Calculated properties

Crystal, Symmetry, Case, Method, Result
Zn13Sb8As2, No. 5, temperature: 300, "Boltzmann equation in PET-MAD, on a structure that the potential relaxed and DFT didn't", MLIP-predicted mean relative line width of the phonon modes at 300 K from the Peierls-Boltzmann equation 10.90 %
CsBa2Br5, Cmcm, temperature: 300, "Boltzmann equation in PET-MAD, on a structure that the potential relaxed and DFT didn't", MLIP-predicted mean relative line width of the phonon modes at 300 K from the Peierls-Boltzmann equation 6.56 %
K3LiSi4, P21/c, temperature: 300, "Boltzmann equation in PET-MAD, on a structure that the potential relaxed and DFT didn't", MLIP-predicted mean relative line width of the phonon modes at 300 K from the Peierls-Boltzmann equation 8.60 %
AgNiVO4, No. 62, temperature: 300, "Boltzmann equation in PET-OMat, on a structure that the potential relaxed and DFT didn't", MLIP-predicted mean relative line width of the phonon modes at 300 K from the Peierls-Boltzmann equation 14.35 %
CaPtSn2O6, No. 65, temperature: 300, "Boltzmann equation in PET-MAD, on a structure that the potential relaxed and DFT didn't", "MLIP-predicted mean relative line width of the phonon modes at 300 K from the Peierls-Boltzmann equation 1.27 %; coherence (tunnelling) conductivity normalised to total κL at 300 K (BTE, MLIP force constants) 1.43 %; τ_4ph⁻¹/τ_tot⁻¹ for heat-carrying phonons at T = 300 K (machine-learned potential, Boltzmann equation) 5.2 %; phonon mean free path at 50% cumulative lattice thermal conductivity at 300 K (BTE, machine-learning potential) 95.8 nm"
Fe2F5, No. 2, temperature: 300, "Boltzmann equation in PET-OMat, on a structure that the potential relaxed and DFT didn't", "MLIP-predicted mean relative line width of the phonon modes at 300 K from the Peierls-Boltzmann equation 5.17 %; coherence (tunnelling) conductivity normalised to total κL at 300 K (BTE, MLIP force constants) 25.98 %; τ_4ph⁻¹/τ_tot⁻¹ for heat-carrying phonons at T = 300 K (machine-learned potential, Boltzmann equation) 17.5 %; phonon mean free path at 50% cumulative lattice thermal conductivity at 300 K (BTE, machine-learning potential) 4.8 nm"
CsNiO2, No. 12, temperature: 300, "Boltzmann equation in PET-OMat, on a structure that the potential relaxed and DFT didn't", "MLIP-predicted mean relative line width of the phonon modes at 300 K from the Peierls-Boltzmann equation 7.40 %; coherence (tunnelling) conductivity normalised to total κL at 300 K (BTE, MLIP force constants) 7.67 %; τ_4ph⁻¹/τ_tot⁻¹ for heat-carrying phonons at T = 300 K (machine-learned potential, Boltzmann equation) 17.4 %; phonon mean free path at 50% cumulative lattice thermal conductivity at 300 K (BTE, machine-learning potential) 6.0 nm"
Ag2BaSiTe4, No. 23, temperature: 300, "Boltzmann equation in PET-MAD, on a structure that the potential relaxed and DFT didn't", MLIP-predicted mean relative line width of the phonon modes at 300 K from the Peierls-Boltzmann equation 18.11 %
RbTl6In7S14, R-3, temperature: 300, "Boltzmann equation in PET-MAD, on a structure that the potential relaxed and DFT didn't", MLIP-predicted mean relative line width of the phonon modes at 300 K from the Peierls-Boltzmann equation 8.52 %
Sr2HgGe, No. 225, temperature: 300, "Boltzmann equation in PET-MAD, on a structure that the potential relaxed and DFT didn't", MLIP-predicted mean relative line width of the phonon modes at 300 K from the Peierls-Boltzmann equation 11.62 %
rubidium bromide (RbBr), No. 194, temperature: 300, "Boltzmann equation in PET-MAD, on a structure that the potential relaxed and DFT didn't", MLIP-predicted mean relative line width of the phonon modes at 300 K from the Peierls-Boltzmann equation 4.80 %
Hg2TeI2, No. 19, temperature: 300, "Boltzmann equation in PET-MAD, on a structure that the potential relaxed and DFT didn't", MLIP-predicted mean relative line width of the phonon modes at 300 K from the Peierls-Boltzmann equation 19.10 %
Cs5KTi2O7, Pc, temperature: 300, "Boltzmann equation in PET-MAD, on a structure that the potential relaxed and DFT didn't", MLIP-predicted mean relative line width of the phonon modes at 300 K from the Peierls-Boltzmann equation 14.63 %
Mg8Ni3Mn2O13, No. 2, temperature: 300, "Boltzmann equation in PET-OMat, on a structure that the potential relaxed and DFT didn't", "MLIP-predicted mean relative line width of the phonon modes at 300 K from the Peierls-Boltzmann equation 1.40 %; τ_4ph⁻¹/τ_tot⁻¹ for heat-carrying phonons at T = 300 K (machine-learned potential, Boltzmann equation) 4.0 %; phonon mean free path at 50% cumulative lattice thermal conductivity at 300 K (BTE, machine-learning potential) 50.2 nm"
Mg5Ni8O13, No. 143, temperature: 300, "Boltzmann equation in PET-OMat, on a structure that the potential relaxed and DFT didn't", "MLIP-predicted mean relative line width of the phonon modes at 300 K from the Peierls-Boltzmann equation 1.48 %; τ_4ph⁻¹/τ_tot⁻¹ for heat-carrying phonons at T = 300 K (machine-learned potential, Boltzmann equation) 4.2 %; phonon mean free path at 50% cumulative lattice thermal conductivity at 300 K (BTE, machine-learning potential) 78.3 nm"
Ca2LuBiGe2O9, No. 14, temperature: 300, "Boltzmann equation in PET-MAD, on a structure that the potential relaxed and DFT didn't", MLIP-predicted mean relative line width of the phonon modes at 300 K from the Peierls-Boltzmann equation 8.80 %
Cs2SrSnO4, No. 14, temperature: 300, "Boltzmann equation in PET-MAD, on a structure that the potential relaxed and DFT didn't", MLIP-predicted mean relative line width of the phonon modes at 300 K from the Peierls-Boltzmann equation 12.19 %
Cs2Cd3SnTe6, No. 15, temperature: 300, "Boltzmann equation in PET-MAD, on a structure that the potential relaxed and DFT didn't", MLIP-predicted mean relative line width of the phonon modes at 300 K from the Peierls-Boltzmann equation 14.13 %
KBa3Ga7Ge16, No. 218, temperature: 300, "Boltzmann equation in PET-MAD, on a structure that the potential relaxed and DFT didn't", MLIP-predicted mean relative line width of the phonon modes at 300 K from the Peierls-Boltzmann equation 8.44 %
lutetium monochloride (LuCl), No. 187, temperature: 300, "Boltzmann equation in PET-MAD, on a structure that the potential relaxed and DFT didn't", MLIP-predicted mean relative line width of the phonon modes at 300 K from the Peierls-Boltzmann equation 14.49 %
TlHf2P3O12, No. 167, temperature: 300, "Boltzmann equation in PET-MAD, on a structure that the potential relaxed and DFT didn't", MLIP-predicted mean relative line width of the phonon modes at 300 K from the Peierls-Boltzmann equation 8.05 %
indium antimonide (InSb), -, temperature: 300, "Boltzmann equation in PET-MAD, on a structure that the potential relaxed and DFT didn't", "MLIP-predicted mean relative line width of the phonon modes at 300 K from the Peierls-Boltzmann equation 0.98 %; coherence (tunnelling) conductivity normalised to total κL at 300 K (BTE, MLIP force constants) 1.12 %; τ_4ph⁻¹/τ_tot⁻¹ for heat-carrying phonons at T = 300 K (machine-learned potential, Boltzmann equation) 20.8 %; phonon mean free path at 50% cumulative lattice thermal conductivity at 300 K (BTE, machine-learning potential) 292.7 nm"
Pb2NiTeO6, No. 146, temperature: 300, "Boltzmann equation in PET-OMat, on a structure that the potential relaxed and DFT didn't", MLIP-predicted mean relative line width of the phonon modes at 300 K from the Peierls-Boltzmann equation 9.55 %
Cs2SeO4, Pnma, temperature: 300, "Boltzmann equation in PET-MAD, on a structure that the potential relaxed and DFT didn't", MLIP-predicted mean relative line width of the phonon modes at 300 K from the Peierls-Boltzmann equation 17.10 %